Computed values

When Ge₃MnS₂Te₂ (space group No. 166) is calculated with PBEsol, the heat of formation is -0.16 eV per atom.